Calculated properties

Within DFT (r2SCAN), Pt₂YZn₃ (Immm) is found to have an ε2^inter(0.5 eV) of 101, an ε2^inter(0.75 eV) of 84, an ε2^inter(1 eV) of 49, an ε2^inter(1.25 eV) of 30, an ε2^inter(1.5 eV) of 22 and an ε2^inter(2 eV) of 14.
Within r2SCAN+rVV10, Al₂Ba₃P₄ (Pnma) is found to have a barium 5p occupation number per atom of 6.0, a band center ε_5p − E_VBM of occupied Ba states of -13.10 eV, an aluminum 3p occupation number per atom of 1.9, a phosphorus 3p occupation number per atom of 4.5 and a band center ε_3p − E_VBM of occupied P states of -1.71 eV.
Ba₃CrO₆ (Cmc2₁) was studied in r2SCAN shifted to the HSE06 gap, where its calculated absorption edge offset above Eg equals 0.22 eV, its direct absorption onset at α = 10 μm⁻¹ equals 2.16 eV, its linear absorption coefficient (direct transitions, 589 nm) equals 1.9 per μm and its ideal solar cell efficiency for a 0.5 μm thick absorber with direct absorption only equals 20.1 %.
Rh2PdSn4 (R-3m) was studied in DFT (r2SCAN), where its width of the hyperbolic frequency range equals 0.00 eV and its mean imaginary part of the interband dielectric function from 800 to 2500 nm equals 29.
Within r2SCAN+U, Cr₃F₁₉Sr₅ (P1) is found to have a compression modulus of 54 GPa.
Mg₂PdPt (I4/mmm) was studied in DFT (r2SCAN) (remark: metallic, and in good metals electrons carry most of the heat), where its carrier thermal conductivity at 300 K according to the Wiedemann–Franz law equals 230 W/(m K), its bulk-to-shear modulus ratio equals 2.45, its compressional wave velocity equals 4.46 km s⁻¹, its speed of sound (transverse waves) equals 2.29 km s⁻¹, its mean acoustic wave velocity equals 2.57 km s⁻¹, its TD equals 306 K and its minimal lattice thermal conductivity (k_min) equals 0.81 W/(m K).
Hf₂NPt (Cmcm) was studied in DFT (r2SCAN), where its principal EFG component Vzz at the N site equals 0.66 ×10²¹ V/m², its nitrogen electric field gradient (EFG) asymmetry parameter equals 0.05, its absolute value of eQV_zz/h at the nitrogen nucleus equals 0.328 MHz and its highest-frequency N NQR line equals 0.250 MHz.
Within DFT (r2SCAN), GaMgPd (Pnma) is found to have a real part of the dielectric function at 633 nm of -12 and an imaginary relative permittivity (2nk) at 633 nm of 16.
Within DFT (r2SCAN), As₄Si₃ (P4̄3m) is found to have an average partial charge on silicon by Bader partitioning of 1.00 e and an average partial charge on arsenic by Bader partitioning of -0.75 e.
Mn₄PdS₈ (C2/m) was studied in DFT (r2SCAN), where its largest sphere-integrated spin magnetisation equals 3.36 Bohr magnetons.
C₁₀H₂₀ClNO₃ (Cc) was studied in hybrid DFT (HSE06), where its calculated band gap equals 6.7 eV.
Sc4PdGa3 (Pmm2) was studied in DFT (r2SCAN), where its width of the hyperbolic frequency range equals 0.00 eV and its mean imaginary part of the interband dielectric function from 800 to 2500 nm equals 39.
Ta10Ga6B (P-31m) was studied in DFT (r2SCAN), where its N_5d(EF) of Ta in states/(eV·Ta atom) equals 0.74, its N_4s(EF) of Ga in states/(eV·Ga atom) equals 0.013, its N_4p(EF) of Ga in states/(eV·Ga atom) equals 0.12 and its N_2p(EF) of B in states/(eV·B atom) equals 0.071.
PaRbS₃ (Pm3̄m) was studied in r2SCAN+rVV10 shifted to the HSE06 gap, where its linear absorption coefficient (direct transitions, 589 nm) equals 0.00 per μm and its ideal solar cell efficiency for a 0.5 μm thick absorber with direct absorption only equals 19.9 %.
Within r2SCAN+rVV10, BiLa₂Sb (R3̄m) is found to have a calculated band gap of 0.0 eV.
BaCo₂O₁₄P₄ (P1̄) was studied in r2SCAN+U, where its nearest-neighbour bond length d(P–O) equals 1.50 Å, its nearest-neighbour bond length d(Co–O) equals 1.92 Å and its nearest-neighbour bond length d(Ba–O) equals 2.77 Å.
Within DFT (r2SCAN), Cr₈CuGa₃Se₁₆ (P4̄m2) is found to have a volume per atom of 21 Å³ per atom.
NaS₄TiV (Cm) was studied in DFT (r2SCAN), where its net spin moment equals 0.0 Bohr magnetons per atom.
Within DFT (r2SCAN), Ti6Sn5 (Immm) is found to have a shear modulus of elasticity of 61.9 GPa, a tensile modulus of 156 GPa, a ν of 0.26, a theoretical density of 6.80 g/cm³, a bulk modulus of elasticity of 107 GPa and a universal anisotropy index A^U of 0.10.
Tl2CdNpS4 (P2/m) was studied in r2SCAN+rVV10, where its valence-band separation Ev1 − Ev2 within the VBM spin channel equals 0.17 eV.
AuGdSe₃Sr (Cmcm) was studied in r2SCAN+rVV10 shifted to the HSE06 gap, where its RI (long-wavelength limit) equals 2.74, its electronic dielectric constant equals 7.51, its index of refraction at 589 nm equals 3.10, its zero-frequency electronic birefringence Δn(0) equals 0.036, its birefringence at 589 nm equals 0.104 and its direct absorption onset at α = 1 μm⁻¹ equals 2.16 eV.
Within DFT (r2SCAN), GeLaV (P4/nmm) is found to have an average partial charge on lanthanum by Bader partitioning of 1.10 e, an average partial charge on vanadium by Bader partitioning of 0.65 e and an average partial charge on germanium by Bader partitioning of -1.74 e.
Within r2SCAN+rVV10, BaEuH₂I₂ (P4mm) is found to have an E above hull of 29 meV atom⁻¹, an energy of cohesion of 3.41 eV atom⁻¹, a theoretical density of 5.76 g/cm³ and a formation energy with SOC of -1.368 eV atom⁻¹.
Tl3Tm3US8 (R-3m) was studied in r2SCAN+rVV10, where its in-plane (ab) hole effective mass equals 4.2 m0.